r²SCAN gives La₂Ni₃AuSn₄ (P4̄m2) a mass density of 8.82 g/cm^3.

r²SCAN predicts that Th2Rh6B (Fm-3m) has an imaginary dielectric function ε_2 (interband only) at 0.5 eV of 31, an imaginary dielectric function ε_2 (interband only) at 0.75 eV of 23, an imaginary dielectric function ε_2 (interband only) at 1 eV of 21, an imaginary dielectric function ε_2 (interband only) at 1.25 eV of 18, an imaginary dielectric function ε_2 (interband only) at 1.5 eV of 12 and an imaginary dielectric function ε_2 (interband only) at 2 eV of 16.

r2SCAN+rVV10 gives Y₆Te₃Se₂S (C2/m) a small-sphere absorption in water over the 400–700 nm range of 29 μm²/μm³ and a small-sphere absorption in water over the 700–1350 nm range of 7.2 μm²/μm³.

r²SCAN predicts that Rh₅IrPt₄ (P4/mmm) has an E_form of -0.03 eV/atom.

r²SCAN gives MnFe₄B₂P (I4/mcm) a g(E_F) of 0.58 per eV per atom.

r²SCAN predicts that 193Ir Mössbauer spectroscopy of MgW₄Ir₅ (P4/mmm) has an average isomer shift relative to Ir metal of 0.75 mm/s.

r²SCAN gives Pd12Pt3Au (P4/mmm) a g(E_F) of 1.33 per eV per atom.

r²SCAN gives FrLuMnSe₃ (Cmcm) a Néel temperature T_N of 113 K, a mean-field transition temperature T_MF of 254 K, a T_CW of -314 K, a magnon bandwidth of 30 meV and a maximum spin wave speed c_max of 19 km s⁻¹.

r²SCAN predicts that SrCaGa₃ (Cmcm) has a principal component of the electric field gradient at the strontium site of -0.62 ×10²¹ V/m², an electric field gradient asymmetry η at the strontium nucleus of 0.63, a magnitude of the Sr quadrupole coupling constant of 4.59 MHz, a highest-frequency Sr NQR line of 0.739 MHz, a principal component of the electric field gradient at the calcium site of -0.80 ×10²¹ V/m² and an electric field gradient asymmetry η at the calcium nucleus of 0.36.

r2SCAN+rVV10 predicts that RbAm2Cl6 (P-31m) has a D(E_F) with spin-orbit interaction of 1.54 per eV per atom.

r2SCAN+rVV10 gives La₄Ni₄Bi₃Sb₅ (P4̄m2) an imaginary dielectric function ε_2 (interband only) at 0.5 eV of 83, an imaginary dielectric function ε_2 (interband only) at 0.75 eV of 41, an imaginary dielectric function ε_2 (interband only) at 1 eV of 25, an imaginary dielectric function ε_2 (interband only) at 1.25 eV of 13, an imaginary dielectric function ε_2 (interband only) at 1.5 eV of 10 and an imaginary dielectric function ε_2 (interband only) at 2 eV of 13.

r²SCAN gives LuNi₂SiH (Cmcm) a g(E_F) of 0.28 per eV per atom.

r2SCAN+rVV10 predicts that NiC₈H₁₂S₄ (P1̄) has a CBM effective mass of 2.40 m0.

r2SCAN+rVV10 shifted to the HSE06 gap gives brushite CaHPO₄·2H₂O a long-wavelength limit of the optical refractive index n_∞ of 1.56, an electronic part of the relative permittivity (ε_el) of 2.45, a 589 nm refractive index of 1.57, a long-wavelength refractive-index anisotropy of 0.016, a Δn(589 nm) of 0.016 and a ν_d of 84. Experiment gives it a refractive index of 1.557 (brushite, at 589 nm) and a size of the birefringence of 0.012 (brushite).

r2SCAN with spin–orbit coupling predicts that BaCaS₂ (P6₃/mmc) has a valence-band spin splitting of 0.00 meV, a VB spin-splitting coefficient α of 0.00 eV Å, a spin-orbit-induced spin splitting in the conduction band of 0.00 meV and a CB spin-splitting coefficient α of 0.00 eV Å.

r²SCAN gives Y₆RhSn₂ (P6̄2m) a D(E_F) with spin-orbit interaction of 0.74 per eV per atom.

r²SCAN predicts that Hf₂Rh₂BiSb (Pm) has a r2SCAN band gap without spin-orbit coupling of 1.14 eV.

r²SCAN gives Gd(SeO3)Cl (Pnma) an elastic stiffness constant C11 of 34.4 GPa, an elastic stiffness constant C12 of 11.2 GPa, an elastic stiffness constant C13 of 36.8 GPa, an elastic stiffness constant C22 of 159 GPa, an elastic stiffness constant C23 of 25.7 GPa and an elastic stiffness constant C33 of 109 GPa.

r²SCAN predicts that HoBe₃As₃ (R3̄) has a magnitude of the As quadrupole coupling constant of 22.4 MHz and a highest-frequency As NQR line of 12.9 MHz.

r²SCAN gives Sr₂Pt₄GaAl₃ (P4̄m2) a reflectance at a wavelength of 450 nm of 57 %, a reflectance at a wavelength of 550 nm of 65 %, a reflectance at a wavelength of 633 nm of 68 % and a reflectance at a wavelength of 650 nm of 68 %.

r²SCAN predicts that BaMgAl₃ (I4̄m2) has a magnitude of the Mg quadrupole coupling constant of 5.95 MHz and a highest-frequency Mg NQR line of 1.78 MHz.

r²SCAN predicts that TlLa₂SbO₇ (Imma) has a r2SCAN band gap without spin-orbit coupling of 1.93 eV.

r²SCAN predicts that 99Ru Mössbauer spectroscopy of V₄Mo₂Ru₃ (P3̄m1) has an average isomer shift relative to Ru metal of 0.13 mm/s.

r²SCAN gives Mg₂CuAl₃ (P6₃/mmc) an E_form of -0.12 eV/atom.

r²SCAN gives BaSrPd₂Tl₄ (Amm2) a N_5d(E_F) of Ba in states/(eV·Ba atom) of 0.39, a N_4d(E_F) of Sr in states/(eV·Sr atom) of 0.31, a N_4d(E_F) of Pd in states/(eV·Pd atom) of 0.19, a N_6s(E_F) of Tl in states/(eV·Tl atom) of 0.079 and a N_6p(E_F) of Tl in states/(eV·Tl atom) of 0.53.

r²SCAN gives Cu₂HgSiSe₃S (Cm) a ΔE_hull of 11 meV per atom, a cohesive energy of the solid of 3.32 eV/atom, a mass density of 5.99 g/cm^3 and an E_form (SOC) of -0.388 eV/atom.

HSE gives Tl₂Pb₃Br₈ (C2/m) a computed minimum vertical gap between the valence and conduction bands of 3.49 eV, a computed E_gap with SO coupling of 2.98 eV and a computed direct gap E_g,dir with spin-orbit coupling included of 3.00 eV.

r²SCAN gives CuScOTe (P4/nmm) a magnitude of the Sc quadrupole coupling constant of 26.4 MHz, a highest-frequency Sc NQR line of 5.67 MHz, a principal component of the electric field gradient at the oxygen site of 0.006 ×10²¹ V/m², an electric field gradient asymmetry η at the oxygen nucleus of 0.00, a magnitude of the O quadrupole coupling constant of 0.0036 MHz and a highest-frequency O NQR line of 0.0011 MHz.

r²SCAN predicts that ZnAl5 (Amm2) has an imaginary dielectric function ε_2 (interband only) at 0.5 eV of 173, an imaginary dielectric function ε_2 (interband only) at 0.75 eV of 102, an imaginary dielectric function ε_2 (interband only) at 1 eV of 113, an imaginary dielectric function ε_2 (interband only) at 1.25 eV of 57, an imaginary dielectric function ε_2 (interband only) at 1.5 eV of 38 and an imaginary dielectric function ε_2 (interband only) at 2 eV of 15.

r²SCAN gives Rh₆Ga₅Si (Immm) a worst-axis resistivity scaling figure of merit ρ_0 × λ of 18.0 ×10⁻¹⁶ Ω m².

r²SCAN predicts that α-Na2S2 (P-62m) has a bulk modulus divided by modulus of rigidity of 1.94, a P-wave velocity V_P of 4.95 km s⁻¹, a transverse sound velocity of 2.74 km s⁻¹, an average elastic wave velocity v_m of 3.05 km s⁻¹, a θ_Debye of 323 K and a κ_L,min of 0.73 W/(m K).

r2SCAN+U gives Sr₃Fe₂O₅ (Cmmm) a mass density of 5.32 g/cm^3.